Calculated properties

BaPd6In4 [P-6m2, #187] by DFT-r2SCAN → electric field gradient Vzz at Ba -2.82 ×10²¹ V/m², η of the EFG at Ba 0.00, Ba quadrupolar coupling magnitude 16.1 MHz, maximum barium nuclear quadrupole resonance (NQR) frequency 8.04 MHz
Sr4Sn2N [I4_1/amd, #141] by DFT-r2SCAN → electric field gradient Vzz at Sn -25.3 ×10²¹ V/m², η of the EFG at Sn 0.03, electric field gradient Vzz at N -0.27 ×10²¹ V/m², η of the EFG at N 0.00, N quadrupolar coupling magnitude 0.135 MHz, maximum nitrogen nuclear quadrupole resonance (NQR) frequency 0.101 MHz
La2Pd5Sn [I4mm] by DFT-r2SCAN → electric field gradient Vzz at La 5.14 ×10²¹ V/m², η of the EFG at La 0.65, La quadrupolar coupling magnitude 25.6 MHz, maximum lanthanum nuclear quadrupole resonance (NQR) frequency 5.24 MHz, electric field gradient Vzz at Sn 5.52 ×10²¹ V/m², η of the EFG at Sn 0.00
tinaksite (K2NaCa2TiSi7O19(OH)) by DFT-r2SCAN → electric field gradient Vzz at Na 1.72 ×10²¹ V/m², η of the EFG at Na 0.98, Na quadrupolar coupling magnitude 4.32 MHz, maximum sodium nuclear quadrupole resonance (NQR) frequency 2.48 MHz, electric field gradient Vzz at Ti -1.65 ×10²¹ V/m², η of the EFG at Ti 0.41
Nb2V3Si4 [P2_1/c, #14] by DFT-r2SCAN → electric field gradient Vzz at Nb 1.78 ×10²¹ V/m², η of the EFG at Nb 0.73, Nb quadrupolar coupling magnitude 13.7 MHz, maximum niobium nuclear quadrupole resonance (NQR) frequency 2.19 MHz
SrMn(PO4)2 [P-1] by r²SCAN+U → electric field gradient Vzz at Sr -3.14 ×10²¹ V/m², η of the EFG at Sr 0.86, Sr quadrupolar coupling magnitude 23.2 MHz, maximum strontium nuclear quadrupole resonance (NQR) frequency 3.62 MHz, electric field gradient Vzz at Mn 5.55 ×10²¹ V/m², η of the EFG at Mn 0.92
Dy2CdS4 [Fd-3m] by r²SCAN+rVV10 → electric field gradient Vzz at Cd 0.00 ×10²¹ V/m², electric field gradient Vzz at S 5.78 ×10²¹ V/m², η of the EFG at S 0.00, S quadrupolar coupling magnitude 9.70 MHz, maximum sulfur nuclear quadrupole resonance (NQR) frequency 4.85 MHz
NaTl [Cmcm, #63] by DFT-r2SCAN → electric field gradient Vzz at Na -0.33 ×10²¹ V/m², η of the EFG at Na 0.81, Na quadrupolar coupling magnitude 0.834 MHz, maximum sodium nuclear quadrupole resonance (NQR) frequency 0.460 MHz
Ti5Ag [Cmmm] by DFT-r2SCAN → electric field gradient Vzz at Ag 2.57 ×10²¹ V/m², η of the EFG at Ag 0.23
Gd2YPt2CuIn3 [Amm2, #38] by DFT-r2SCAN → electric field gradient Vzz at Cu 2.66 ×10²¹ V/m², η of the EFG at Cu 0.09, Cu quadrupolar coupling magnitude 14.2 MHz, maximum copper nuclear quadrupole resonance (NQR) frequency 7.10 MHz
ScZrRu [Cmcm, #63] by DFT-r2SCAN → electric field gradient Vzz at Sc -1.68 ×10²¹ V/m², η of the EFG at Sc 0.03, Sc quadrupolar coupling magnitude 8.94 MHz, maximum scandium nuclear quadrupole resonance (NQR) frequency 1.92 MHz, electric field gradient Vzz at Zr 7.40 ×10²¹ V/m², η of the EFG at Zr 0.05
CaLa [Pmmn, #59] by DFT-r2SCAN → electric field gradient Vzz at Ca -0.93 ×10²¹ V/m², η of the EFG at Ca 0.51, Ca quadrupolar coupling magnitude 0.915 MHz, maximum calcium nuclear quadrupole resonance (NQR) frequency 0.191 MHz, electric field gradient Vzz at La -8.56 ×10²¹ V/m², η of the EFG at La 0.14
Zr2Ru5GeB2 [P4/mbm] by DFT-r2SCAN → electric field gradient Vzz at Zr -6.24 ×10²¹ V/m², η of the EFG at Zr 0.47, Zr quadrupolar coupling magnitude 26.6 MHz, maximum zirconium nuclear quadrupole resonance (NQR) frequency 7.67 MHz, electric field gradient Vzz at Ge 7.14 ×10²¹ V/m², η of the EFG at Ge 0.00
K3CdZn2F9 [P-3m1] by DFT-r2SCAN → electric field gradient Vzz at Cd -1.60 ×10²¹ V/m², η of the EFG at Cd 0.00, electric field gradient Vzz at Zn 0.22 ×10²¹ V/m², η of the EFG at Zn 0.00, Zn quadrupolar coupling magnitude 0.663 MHz, maximum zinc nuclear quadrupole resonance (NQR) frequency 0.199 MHz
Tl2CdSnTe4 [I-42m] by r²SCAN+rVV10 → electric field gradient Vzz at Tl -4.20 ×10²¹ V/m², η of the EFG at Tl 0.32, electric field gradient Vzz at Cd -1.92 ×10²¹ V/m², η of the EFG at Cd 0.00, electric field gradient Vzz at Sn 0.33 ×10²¹ V/m², η of the EFG at Sn 0.00
Mg2Ni2Ge3 [C2/m] by DFT-r2SCAN → electric field gradient Vzz at Mg -0.92 ×10²¹ V/m², η of the EFG at Mg 0.42, Mg quadrupolar coupling magnitude 4.45 MHz, maximum magnesium nuclear quadrupole resonance (NQR) frequency 1.29 MHz, electric field gradient Vzz at Ni -1.86 ×10²¹ V/m², η of the EFG at Ni 0.88